First-principles data

Hf2SiGe [Amm2], on the lattice of Ti2SiGe / DFT-r2SCAN / density of states N(E) averaged over approximately EF ± 0.2 eV 0.202 states/eV per atom / unscreened plasma energy averaged over polarisation directions 3.793 eV / product of resistivity and electron mean free path, averaged over directions 24.95 10⁻¹⁶ Ω m²
TiRuCoGa [F-43m], at a pressure of 2 GPa / DFT-PBEsol / density of states N(E) averaged over approximately EF ± 0.2 eV 0.136 states/eV per atom
Ti6ZnSn [Pm-3], on the lattice of Ti6ZnGa / DFT-r2SCAN / density of states N(E) averaged over approximately EF ± 0.2 eV 1.063 states/eV per atom
BaPtSi3 [I4mm] / DFT (LDA) / density of states N(E) averaged over approximately EF ± 0.2 eV 0.317 states/eV per atom
Sc3Cu2Zn [P4/mmm] / DFT (LDA) / density of states N(E) averaged over approximately EF ± 0.2 eV 0.786 states/eV per atom
VRuNiAu [Pmmm] / DFT (LDA) / density of states N(E) averaged over approximately EF ± 0.2 eV 0.934 states/eV per atom / mean Fermi velocity ⟨vF⟩ 2.243 10⁵ m/s / DOS spin polarization near EF 16.13 % / highest spin magnetic moment among all atomic sites 0.194 Bohr magnetons
Nb3Ni2 [I4/mmm] / r2SCAN-L / density of states N(E) averaged over approximately EF ± 0.2 eV 0.958 states/eV per atom
Ni5GeSi [P4/mmm] / DFT-PBEsol / density of states N(E) averaged over approximately EF ± 0.2 eV 0.254 states/eV per atom / Hill-averaged shear modulus GH 93.14 GPa / VRH Young's modulus 242.8 GPa / elastic constant C11 304.2 GPa / elastic constant C12 143.7 GPa / elastic constant C13 166.7 GPa
Zr2RuAl3 [R-3m] / DFT-PBEsol / density of states N(E) averaged over approximately EF ± 0.2 eV 0.864 states/eV per atom / Hill-averaged shear modulus GH 78.38 GPa / VRH Young's modulus 199.2 GPa / elastic constant C11 237.7 GPa / elastic constant C12 94.20 GPa / elastic constant C13 94.11 GPa
Al4N2PAs [R3m] / DFT (LDA) / density of states N(E) averaged over approximately EF ± 0.2 eV 0.091 states/eV per atom
BaRhZn2 [R3m] / DFT-r2SCAN / density of states N(E) averaged over approximately EF ± 0.2 eV 0.476 states/eV per atom / mean Fermi velocity ⟨vF⟩ 4.289 10⁵ m/s / unscreened plasma energy averaged over polarisation directions 3.611 eV / ωp (basal plane) 4.143 eV / intraband plasma frequency ωp (E ∥ c) 2.192 eV / product of resistivity and electron mean free path, averaged over directions 21.91 10⁻¹⁶ Ω m²
ScAuIn [F-43m] / DFT-PBEsol / density of states N(E) averaged over approximately EF ± 0.2 eV 1.131 states/eV per atom / mean Fermi velocity ⟨vF⟩ 2.669 10⁵ m/s / Hill-averaged shear modulus GH 22.49 GPa / VRH Young's modulus 62.43 GPa / elastic constant C11 125.8 GPa / elastic constant C12 76.64 GPa
MoNi4 [I4/m] / r2SCAN+rVV10 / density of states N(E) averaged over approximately EF ± 0.2 eV 0.973 states/eV per atom / unscreened plasma energy averaged over polarisation directions 3.265 eV / intraband plasma frequency ωp (E ∥ c) 3.821 eV / product of resistivity and electron mean free path, averaged over directions 10.94 10⁻¹⁶ Ω m² / resistivity–mean free path product in the basal plane 12.49 10⁻¹⁶ Ω m² / c-axis resistivity–mean free path product 8.765 10⁻¹⁶ Ω m²
Ta2IrCo5 [Amm2] / DFT-HSE06 / density of states N(E) averaged over approximately EF ± 0.2 eV 0.367 states/eV per atom
Ir2PdLi3 [Cmmm], lattice parameters set to Ir2PdZn3 values / DFT-HSE06 / density of states N(E) averaged over approximately EF ± 0.2 eV 0.604 states/eV per atom
NbRh2Al3 [P4/mmm] / DFT-HSE06 / density of states N(E) averaged over approximately EF ± 0.2 eV 0.327 states/eV per atom / Hill-averaged shear modulus GH 102.6 GPa / VRH Young's modulus 261.1 GPa / elastic constant C11 340.3 GPa / elastic constant C12 110.5 GPa / elastic constant C13 136.1 GPa
Mg2TaCu [I4/mmm] / BLYP / density of states N(E) averaged over approximately EF ± 0.2 eV 0.608 states/eV per atom
Hf5Au [Cmmm] / r2SCAN+SOC / density of states N(E) averaged over approximately EF ± 0.2 eV 1.069 states/eV per atom
MoCo2 [Immm] / DFT-PBEsol / density of states N(E) averaged over approximately EF ± 0.2 eV 1.289 states/eV per atom / mean Fermi velocity ⟨vF⟩ 2.787 10⁵ m/s / DOS spin polarization near EF -31.90 % / highest spin magnetic moment among all atomic sites 0.540 Bohr magnetons
CaPtAs [P-6m2] / DFT-PBEsol / density of states N(E) averaged over approximately EF ± 0.2 eV 0.439 states/eV per atom / unscreened plasma energy averaged over polarisation directions 5.103 eV / ωp (basal plane) 5.746 eV / intraband plasma frequency ωp (E ∥ c) 3.476 eV / product of resistivity and electron mean free path, averaged over directions 13.73 10⁻¹⁶ Ω m² / resistivity–mean free path product in the basal plane 11.73 10⁻¹⁶ Ω m²
InBSb2 [P-4m2] / DFT-r2SCAN / density of states N(E) averaged over approximately EF ± 0.2 eV 0.078 states/eV per atom
BaGeP [P-6m2] / DFT-r2SCAN / density of states N(E) averaged over approximately EF ± 0.2 eV 0.416 states/eV per atom / mean Fermi velocity ⟨vF⟩ 6.856 10⁵ m/s / unscreened plasma energy averaged over polarisation directions 4.784 eV / ωp (basal plane) 5.405 eV / intraband plasma frequency ωp (E ∥ c) 3.198 eV / product of resistivity and electron mean free path, averaged over directions 16.97 10⁻¹⁶ Ω m²
ordered Zr0.5Hf0.5S1.5Te0.5 [P3m1], -0.5% (0001) biaxial strain / OFR2 / density of states N(E) averaged over approximately EF ± 0.2 eV 0.244 states/eV per atom
Cu4BP [P4/mmm], lattice parameters set to Ni4BP values / SCAN / density of states N(E) averaged over approximately EF ± 0.2 eV 0.356 states/eV per atom